Calculated properties

a freestanding HfO2 membrane with (001) faces and 6 cation layers, derived from the antipolar orthorhombic Pbca polymorph (reference cell for hkl: 10.0 × 5.2 × 5.0 Å, adsorbate loading per face: 5 H2O per 52 Å²) was studied in LDA on r2SCAN+rVV10 geometries (remark: the same calculation in r2SCAN+rVV10 missed its lab check), where its surface energy (mean of both faces, relative to the crystal and free H2O at 0 K) equals -0.6 J/m² and its energy change from the bare film (per H2O taken up, negative if favorable) equals -1.726 eV.

Within one-shot HSE06 on r2SCAN+rVV10 orbitals and geometries, an unsupported (110) nanosheet comprising 8 cationic layers of m-Hf0.5Zr0.5O2 (P21/c) (bare, with alternating planes of hafnium and zirconium) (remark: not checked against measurements) is found to have a surface energy (mean of both faces) of 1.4 J/m², an energy relative to the bulk monoclinic (P21/c) phase of 430.2 meV per cation and an energy of the crystal that it was cut from relative to the bulk monoclinic (P21/c) phase of 0.1 meV per cation.

a free-standing (001) film of 6 cation layers cut from antipolar orthorhombic (Pbca) ZrO2 (indexed on a 10.1 × 5.3 × 5.1 Å cell, bare) was studied in PBEsol on r2SCAN+rVV10 geometries (remark: not checked against measurements), where its surface energy (mean of both faces) equals 1.7 J/m², its energy relative to the bulk monoclinic (P21/c) phase equals 504.6 meV per cation, its energy of the crystal that it was cut from relative to the bulk monoclinic (P21/c) phase equals 41.0 meV per cation and its magnitude of the difference between its faces' vacuum levels equals 0.00 eV.